hexagonal Sb₂Te in P3̄m1, substitutional Ca impurity at the Sb site (Ca_Sb) (site 1 of 3), 1 in 24 by r²SCAN+D3(BJ) -> density of states within about 0.4 eV of the Fermi level 0.200 states/eV per atom
Ir4CoAl5 in P4/mmm, Fe substituting for Co, 1 in 4 by DFT-PBEsol -> density of states within about 0.4 eV of the Fermi level 0.253 states/eV per atom, spin polarisation near the Fermi level 4.60 %, net spin moment of the cell 0.569 μB, largest spin moment on one atom 0.214 μB